Computed values

Compound  Space group  System  Functional  Formation energy per atom [eV/atom]  observed
barium iridium lead germanide (Ba5IrPbGe)  #69  -  DFT-r2SCAN  -0.56  -
Sc2(SO4)3  #167  -  DFT-r2SCAN  -2.25  Sc2(SO4)3 (R-3): formation enthalpy -881 kcal/mol, or -2.247 eV/atom (298 K, solution calorimetry)
V2SeBr3  Ima2  -  r2SCAN+U  -1.00  -
LaVO3  Pnma  -  DFT-r2SCAN  -3.29  -
lithium yttrium zirconium oxide (LiYZrO4)  #57  -  DFT-r2SCAN  -3.39  -
radium scandium protactinium oxide (Ra2ScPaO6)  #225  -  DFT-PBE  -3.29  -
Sr2NiSbO6  I4/m  -  DFT-r2SCAN  -2.13  -
scandium platinum arsenide (ScPtAs)  #62  ISPIN = 1  DFT-PBE  -1.08  -
CsLiMoO4  F-43m  -  DFT-PBE  -2.20  -
CsAlTe2  C2/c  -  HSEsol  -0.97  -
Ba8Mn2As2O7  R-3m  -  DFT-r2SCAN  -2.24  -
potassium mercury tin telluride (K2HgSnTe4)  #121  -  DFT-PBE  -0.57  -
ordered Cs0.2Li0.8Cl  #115  -  r2SCAN+rVV10  -2.14  -
calcium nickel germanide (Ca2NiGe2)  #15  ISPIN = 1  DFT-r2SCAN  -0.55  -
platinum telluride (Pt2Te3)  #148  -  optB86b-vdW  -0.26  -
gadolinium copper manganese oxide (GdCu2MnO6)  #12  -  DFT-r2SCAN  -1.77  -
strontium palladium germanide (SrPdGe3)  #107  -  DFT-r2SCAN  -0.56  -
LiTcNF5  #2  -  DFT-r2SCAN  -2.26  -
ClO2F  #8  -  r2SCAN+rVV10  -0.30  -
Cr2SbO6  #4  -  r2SCAN+U  -2.02  -
La2Ga2VO7F  #100  -  r2SCAN+U  -2.80  -
Hf3GeC2  #194  -  DFT-r2SCAN  -0.98  -
EuCO2Cl  #12  -  DFT-r2SCAN  -2.21  -
manganese iron arsenide (MnFe5As3)  #38  -  DFT-PBE  -0.09  -